{"formula": "Hf(OEt)4 adsorbed on Si(100)-(2×1), with one H on each dimer atom", "case": "not dissociated, surface concentration 0.42E14 cm-2", "xc": "r2SCAN+rVV10", "shortest nonbonded Hf···H distance between adsorbate Hf and surface H [Å]": 2.96, "largest change in Hf-O bond length on adsorption [Å]": 0.036, "largest change in C-O bond length on adsorption [Å]": 0.012}
{"formula": "Hf(NEt2)4 adsorbed on amorphous SiO2 with 2.1 OSiMe3 and 2.1 OH per nm²", "case": "not dissociated, surface concentration 0.69E14 cm-2", "xc": "r2SCAN+rVV10", "remark": "one small patch, and a learned potential made the glass; the surface is metastable, as it has a lower form", "shortest nonbonded Hf···H distance between adsorbate Hf and surface H [Å]": 3.47}